Calculated properties

Formula	Symmetry	Functional	Remark	Result	experimental value
Ag4Hg3Sn2Se9	P1	r2SCAN+rVV10 and r2SCAN	signs depend on the cell's orientation	e$_{31}$ component of the piezoelectric stress tensor 0.00 C m⁻²; e$_{32}$ component of the piezoelectric stress tensor -0.06 C m⁻²; e$_{33}$ component of the piezoelectric stress tensor -0.24 C m⁻²; e$_{34}$ component of the piezoelectric stress tensor -0.05 C m⁻²; e$_{35}$ component of the piezoelectric stress tensor -0.17 C m⁻²; e$_{36}$ component of the piezoelectric stress tensor 0.01 C m⁻²	-
Mg3ZnO4	P-43m	r²SCAN	signs depend on the cell's orientation	e$_{14}$ component of the piezoelectric stress tensor 0.77 C m⁻²	-
O$_{6}$RuSrTe	P312, no. 149	r2SCAN and HSE06	signs depend on the cell's orientation	e$_{14}$ component of the piezoelectric stress tensor -0.01 C m⁻²; e$_{22}$ component of the piezoelectric stress tensor -0.12 C m⁻²	-
bromellite (beryllium monoxide)	-	r²SCAN	signs depend on the cell's orientation	e$_{15}$ component of the piezoelectric stress tensor -0.04 C m⁻²; e$_{31}$ component of the piezoelectric stress tensor -0.16 C m⁻²; e$_{33}$ component of the piezoelectric stress tensor 0.26 C m⁻²	piezoelectric coefficient e31 = -0.051 C/m² (hexagonal, single crystal), piezoelectric coefficient e33 = 0.092 C/m² (hexagonal, single crystal)
Cd$_{2}$HgS$_{2}$Se	Cmc2$_{1}$, no. 36	r2SCAN+rVV10 and r2SCAN	signs depend on the cell's orientation	e$_{15}$ component of the piezoelectric stress tensor 0.24 C m⁻²; e$_{24}$ component of the piezoelectric stress tensor 0.23 C m⁻²; e$_{31}$ component of the piezoelectric stress tensor 0.26 C m⁻²; e$_{32}$ component of the piezoelectric stress tensor 0.21 C m⁻²; e$_{33}$ component of the piezoelectric stress tensor -0.43 C m⁻²	-
AsBaO$_{3}$	P1, no. 1	r²SCAN	signs depend on the cell's orientation	e$_{21}$ component of the piezoelectric stress tensor -0.33 C m⁻²; e$_{22}$ component of the piezoelectric stress tensor -0.26 C m⁻²; e$_{23}$ component of the piezoelectric stress tensor -0.29 C m⁻²; e$_{24}$ component of the piezoelectric stress tensor 0.06 C m⁻²; e$_{25}$ component of the piezoelectric stress tensor 0.08 C m⁻²; e$_{26}$ component of the piezoelectric stress tensor 0.08 C m⁻²	-
trisilver phosphate (Ag$_{3}$PO$_{4}$)	R3c, no. 161	r²SCAN	signs depend on the cell's orientation	e$_{15}$ component of the piezoelectric stress tensor 0.04 C m⁻²; e$_{22}$ component of the piezoelectric stress tensor 0.39 C m⁻²; e$_{31}$ component of the piezoelectric stress tensor 0.38 C m⁻²; e$_{33}$ component of the piezoelectric stress tensor 0.45 C m⁻²	-
AgAsO$_{4}$Zn	I$\bar{4}$, no. 82	r²SCAN	signs depend on the cell's orientation	e$_{14}$ component of the piezoelectric stress tensor -0.34 C m⁻²; e$_{15}$ component of the piezoelectric stress tensor -0.30 C m⁻²; e$_{31}$ component of the piezoelectric stress tensor -0.68 C m⁻²; e$_{36}$ component of the piezoelectric stress tensor -0.44 C m⁻²	-